First-principles data

Q: What does r²SCAN ΔSCF on r²SCAN+rVV10 geometries give for a surface Al atom (bonded to 6 O, and to Al of the adsorbate; 3.1 Å below the adsorbate-free surface's top heavy atom) beside the adsorbed product of the step O-H* + (O)2AlEt* → (O)3Al* + C2H6 (earlier: AlEt3 monomer binds at O-H and loses Et as C2H6, then the grafted group loses Et as C2H6 to another O-H) on hydroxylated α-Al2O3(0001) (15.3 bridging OH/nm²) (areal coverage of 0.73 per square nanometer) (remark: its lab check passed, but had no case like this; its calibration, in a metal, may not carry over; the product may have lower forms)?
A: The core-level Al 2p3/2 binding energy (from the vacuum level of the adsorbate-free surface, calibrated to one measured line) is 77.64 eV.